otherwise unpassivated AlSb(110) surface, reaction H2(g) + Cl* → H* + HCl(g) (exchange with a surface group; the molecule's H atom bonds to the surface group's Cl atom, and the rest of the molecule stays on the surface) at a surface Al atom, H adsorbed on a neighbouring Sb atom, 1.61 nm² slab cell
functional: ωB97M-V//r2SCAN+rVV10
remark: not checked against measurements
net reaction energy including product desorption, from separated reactants to separated products: 1.54 eV

rock salt-type AlN:Be,Hf (8.33% Be, 8.33% Hf, relative to all cations), fully relaxed Al40Be4Hf4N48 supercell, one special quasi-random structure
functional: r2SCAN+rVV10
Bader charge of Al (average): 2.54 e
Bader charge of Hf (average): 2.40 e
Bader charge of Be (average): 1.74 e
Bader charge of N (average): -2.46 e

Ge(100)-(2×1) with every dimer capped by one OH and one H, the OH groups aligned on one side of the row, C atom (in C4H12NSi; bonded to 2 H, N and C; one of 2 alike) of the adsorbed product of the step O-H* + SiH2(NEt2)2 → O-SiH2(NEt2)* + HNEt2, areal coverage of 0.78 per square nanometer
functional: r2SCAN ΔSCF on r2SCAN+rVV10 geometries
remark: its lab check passed, but had no case like this; the product may have lower forms
C 1s core ionization energy (relative to the vacuum level of the surface with no adsorbate, calibrated using one experimental peak): 290.50 eV

hydroxylated (101) face of α-cristobalite SiO2 with 4.9 OH nm⁻² present as single silanols, band of the O-H stretch of weakly hydrogen-bonded OH bonded to Si (3 modes per cell) at the reacting site after the step O-SiMe3* + WF6 → O-WF5* + SiMe3F (earlier: SiMe3(NMe2) binds at O-H and loses NMe2 as HNMe2), cell covering 1.6 square nanometres
functional: r2SCAN+rVV10
remark: such values missed their lab check in r2SCAN+rVV10; the product may have lower forms; rough for a hydrogen-bonded group
fundamental frequency in the Morse oscillator model: 3561 cm-1

amorphous In-Ga-O with In:Ga = 2:1, In atom (bonded to 6 O at 2.04 to 2.25 Å), undefected host, quenched structure no. 5
functional: LAK on r2SCAN geometries
remark: such values missed their lab check, which had only other elements; a learned potential made the glass
nuclear quadrupole interaction constant C_Q(¹¹⁵In): 199 MHz

monoclinic ZrO2, Co incorporated on the Zr sublattice, charge 0, spin 5/2, about C1 symmetry, nucleus: Zr with 7 O at 2.05 to 2.26 Å, 3.8 Å from the atom with the most spin
functional: HSE06
remark: hardly checked against measurements for such a metal; the isotropic part is numerically unsure by about 3 MHz; the isotropic part lacks core polarization
a_iso(⁹¹Zr): -3.88 MHz

zinc-blende GaAs [F-43m], As on Ga's site next to a vacancy of Ga, charge 0, spin 1/2, about C1 symmetry, nucleus: As with 3 Ga at 2.42 to 2.45 Å, 3.66 Å from the atom with the most spin
functional: r2SCAN on HSE06 geometries
remark: probably depends on the cell's size
atomic spin population (Voronoi partitioning): 0.037 electrons

α-In2Se3-type monolayer AlGaTe3 (Te-Al-Te-Ga-Te, bottom to top), polar form: fourfold metal down, structure: reversed, fourfold metal up, lattice of the polar form
functional: HSE06 on r2SCAN+rVV10 geometries
remark: not checked against measurements; the polar form is unstable
total energy referenced to the polar state: -391.90 meV per 5-atom cell
electric potential of the vacuum above relative to the vacuum below: 1.314 V

H-saturated Si(001)-(2×1) surface, reaction GaCH3(g) + H* → GaH(CH3)* (insertion in a surface bond) at a surface Ge atom next to Ge, calculated in a cell of 2.36 square nanometers
functional: HSE06-D3(BJ)//r2SCAN+rVV10 with a ωB97M-V cluster correction
remark: not checked against measurements
E_act (adsorbed reactants → TS): 1.18 eV
energy of the transition state with respect to the infinitely separated reactants: 0.69 eV
reverse activation energy: 2.03 eV

a free-standing (111) film of 5 cation layers cut from non-polar orthorhombic (Pbcn) HfO2, indexed on a 4.9 × 5.7 × 5.2 Å cell, with 1 HF taken up on each face per 48 Å² cell
functional: r2SCAN+rVV10
remark: not checked against measurements; it may have no barrier to the lower form; sensitive to the arrangement of H; only metastable
vacuum-level difference ΔE_vac between the two sides (absolute value): 0.00 eV

a free-standing (-101) film of 8 cation layers cut from monoclinic (P21/c) Hf0.5Zr0.5O2, Hf and Zr in alternate planes, with 1 NH3 taken up on each face per 35 Å² cell
functional: one-shot HSE06 on r2SCAN+rVV10 orbitals and geometries
remark: this method missed its lab check; sensitive to the arrangement of H; the k-mesh can miss a band edge
ionisation energy from the bulk band edge (mean of both faces): 6.36 eV

hydroxylated wurtzite ZnO(0001), with 5.6 bridging OH per nm², ordered monolayer of the aminosilane C12H29NSi (O-H* + R-SiMe2(NMe2) → O-SiMe2R* + HNMe2, R = octyl)
functional: BEEF-vdW on rev-vdW-DF2 geometries
remark: not checked against measurements; the polar slab has an unscreened field; a small difference, which magnifies errors
ΔE_rxn per additional molecule for a coverage change from 2.22 to 2.77 nm⁻² (exothermic if negative): -0.8 eV

VN [P-6m2], Re dissolved, chemical potentials bounded by the elemental phases or spontaneous vacancy formation, competing compounds not considered
functional: optB86b-vdW on r2SCAN geometries
remark: not checked against measurements; this route is in doubt
activation energy for interstitial diffusion at equilibrium under V-rich conditions, referenced to the most stable site: 11.74 eV
activation energy for interstitial diffusion at equilibrium under N-rich conditions, referenced to the most stable site: 14.47 eV

the Si vacancy on Si-terminated C40 NbSi2(10-11), top atoms shifted to the lowest form found in the cut's own cell
functional: PBEsol
remark: the same calculation in r2SCAN missed its lab check on pure metals' adatoms; a lower path may exist; this form of the face wouldn't be stable in equilibrium
migration barrier across [010] relative to the lowest metastable state on the path: 1.18 eV
TS energy across [010] relative to the unreconstructed defect: 1.18 eV

amorphous In-Ga-O with In:Ga = 3:1, O atom (bonded to 2 In and 1 Ga; 2.75 Å from the defect) at interstitial H (charge +1; as a hydroxyl; nearest metals Ga at 2.2 Å, In at 2.6 Å, In at 3.0 Å, Ga at 3.1 Å and In at 3.2 Å)
functional: r2SCAN
remark: such values missed their lab check; a learned potential made the glass
¹⁷O NMR quadrupolar coupling parameter C_Q: 5.06 MHz
EFG asymmetry parameter η: 0.06

hexagonal BN, Mg incorporated on the B sublattice paired with the H interstitial, at the measured lattice, charge -1, spin 1/2, about Cs symmetry, nucleus: H with 1 N at 1.02 Å and 1 Mg at 2.07 Å, part of the defect, 4.12 Å from the atom with the most spin
functional: PBEsol on HSE06 geometries
remark: this charge is never the stable one
¹H Fermi contact coupling: -1.57 MHz
¹H dipolar hyperfine coupling T (A∥ = a_iso + 2T): 2.12 MHz
atomic spin population (Voronoi partitioning): 0.004 electrons